We ran r2SCAN-D4//rev-vdW-DF2 on gaseous AlC6H16NO in the saturated vapor over solid Al2(C2H6NO)2(Et)4 (C2H6NO has SMILES NCC[O-]) (P21/c molecular crystal with 2 formula units in the primitive unit cell) (remark: the same calculation in rev-vdW-DF2 missed its lab check on differences between like compounds; melting and decomposition are ignored; this method overstates metal-organics' vapor pressures, on average over tenfold) and found that its equilibrium mole fraction at the temperature corresponding to a vapor pressure of 1 mmHg is 0.010.